zinc-blende InP [F-43m], Hf migration by the interstitial mechanism, path: the lowest for long-range travel, charge +4; r2SCAN (remark: this method missed its lab check); migration barrier at a hydrostatic volume change of -1.5% 2.494 eV; migration barrier at a hydrostatic volume change of +1.5% 2.466 eV; migration barrier at -2% biaxial strain in the (001) plane in the most favourable orientation 2.469 eV; migration barrier at +2% biaxial strain in the (001) plane in the most favourable orientation 2.433 eV; migration barrier at -1% strain under uniaxial stress along [110] in the most favourable orientation 2.457 eV; migration barrier at +1% strain under uniaxial stress along [110] in the most favourable orientation 2.452 eV
zinc-blende ZnS, Zn-vacancy-assisted migration of Zn-site Be, path: the lowest for long-range travel, charge -2; r2SCAN (remark: not checked against measurements); migration barrier at a hydrostatic volume change of -1.5% 1.691 eV; migration barrier at a hydrostatic volume change of +1.5% 1.613 eV; migration barrier at -2% biaxial strain in the (001) plane in the most favourable orientation 1.609 eV; migration barrier at +2% biaxial strain in the (001) plane in the most favourable orientation 1.542 eV; migration barrier at -1% strain under uniaxial stress along [110] in the most favourable orientation 1.633 eV; migration barrier at +1% strain under uniaxial stress along [110] in the most favourable orientation 1.616 eV
alpha-CaF2, Hf_{i} diffusion, path: the lowest for long-range travel, charge +2; r2SCAN (remark: a rival form or path lies close; the supercell may bias an open shell's anisotropy; not checked against measurements); migration barrier at a hydrostatic volume change of -1.5% 2.910 eV; migration barrier at a hydrostatic volume change of +1.5% 2.723 eV; migration barrier at -2% biaxial strain in the (001) plane in the most favourable orientation 2.842 eV; migration barrier at +2% biaxial strain in the (001) plane in the most favourable orientation 2.472 eV; migration barrier at -1% strain under uniaxial stress along [110] in the most favourable orientation 2.747 eV; migration barrier at +1% strain under uniaxial stress along [110] in the most favourable orientation 2.728 eV
cubic BN, Sb_{i} diffusion, path: the lowest for long-range travel, charge -1; r2SCAN (remark: a rival form or path lies close; not checked against measurements); migration barrier at a hydrostatic volume change of -1.5% 5.903 eV; migration barrier at a hydrostatic volume change of +1.5% 5.487 eV; migration barrier at -2% biaxial strain in the (001) plane in the most favourable orientation 6.416 eV; migration barrier at +2% biaxial strain in the (001) plane in the most favourable orientation 5.188 eV; migration barrier at -1% strain under uniaxial stress along [110] in the most favourable orientation 5.861 eV; migration barrier at +1% strain under uniaxial stress along [110] in the most favourable orientation 5.627 eV
face-centered cubic Pt, Pt-vacancy-assisted migration of Pt-site Ge, path: the lowest for long-range travel; PBEsol (remark: this method missed its lab check); migration barrier at a hydrostatic volume change of -1.5% 1.025 eV; migration barrier at a hydrostatic volume change of +1.5% 0.900 eV; migration barrier at -2% biaxial strain in the (111) plane in the most favourable orientation 0.949 eV; migration barrier at +2% biaxial strain in the (111) plane in the most favourable orientation 0.879 eV; migration barrier at -1% strain under uniaxial stress along [100] in the most favourable orientation 0.947 eV; migration barrier at +1% strain under uniaxial stress along [100] in the most favourable orientation 0.904 eV
zinc-blende AlAs, Zn_{i} diffusion, path: the lowest for long-range travel, charge +2; r2SCAN (remark: not checked against measurements); migration barrier at a hydrostatic volume change of -1.5% 0.595 eV; migration barrier at a hydrostatic volume change of +1.5% 0.596 eV; migration barrier at -2% biaxial strain in the (001) plane in the most favourable orientation 0.588 eV; migration barrier at +2% biaxial strain in the (001) plane in the most favourable orientation 0.583 eV; migration barrier at -1% strain under uniaxial stress along [110] in the most favourable orientation 0.588 eV; migration barrier at +1% strain under uniaxial stress along [110] in the most favourable orientation 0.589 eV